Computed values

- α-Al2O3 (R-3c), F on O's site next to Mg on Al's site, charge +1, spin 1/2, about C1 symmetry, nucleus: Al with 6 O at 1.83 to 1.98 Å, 1.88 Å from the atom with the most spin: HSE (remark: HSE06, which gave the structure, may spread the hole too far; the isotropic part lacks core polarization) ²⁷Al principal hyperfine constant A$_{ii}$ (smallest in magnitude) -20.2 MHz, ²⁷Al principal hyperfine constant A$_{ii}$ (middle in magnitude) -22.7 MHz, principal ²⁷Al hyperfine coupling of largest magnitude -23.2 MHz
- ordered Hf$_{0.5}$Zr$_{0.5}$O$_2$ (Pc), Al$_\text{Hf}$-F$_\text{O}$ complex, polar orthorhombic phase, Hf and Zr in alternate (001) planes, charge +1, spin 1/2, on the O site with 2 Hf and 1 Zr at a mean 2.11 Å, about C1 symmetry, nucleus: Al with 5 O at 1.84 to 1.96 Å, part of the defect, 1.96 Å from the atom with the most spin: HSE (remark: a lower, rearranged state exists; the isotropic part lacks core polarization) ²⁷Al principal hyperfine constant A$_{ii}$ (smallest in magnitude) -22.5 MHz, ²⁷Al principal hyperfine constant A$_{ii}$ (middle in magnitude) -25.2 MHz, principal ²⁷Al hyperfine coupling of largest magnitude -25.4 MHz
- aluminium nitride, B$_\text{Al}$-Zr$_\text{Al}$ complex, charge -1, spin 1, about Cs symmetry, nucleus: Al with 4 N at 1.83 to 1.92 Å, 3.45 Å from the atom with the most spin, mean of 2 alike: HSE (remark: sensitive to the k-mesh; the isotropic part lacks core polarization) ²⁷Al principal hyperfine constant A$_{ii}$ (smallest in magnitude) 9.75 MHz, ²⁷Al principal hyperfine constant A$_{ii}$ (middle in magnitude) 10.3 MHz, principal ²⁷Al hyperfine coupling of largest magnitude 11.9 MHz
- 4H-carborundum (P6$_3$mc), Al$_\text{Si}$-Cl$_\text{C}$ complex, 4H polytype, charge +1, spin 1/2, on the hexagonal site of C and the hexagonal site of Si, about Cs symmetry, nucleus: Al with 3 C at 1.91 Å and 1 Cl at 2.30 Å, part of the defect, 3.88 Å from the atom with the most spin: HSE (remark: the isotropic part lacks core polarization) ²⁷Al principal hyperfine constant A$_{ii}$ (smallest in magnitude) 0.60 MHz, ²⁷Al principal hyperfine constant A$_{ii}$ (middle in magnitude) 0.63 MHz, principal ²⁷Al hyperfine coupling of largest magnitude 0.94 MHz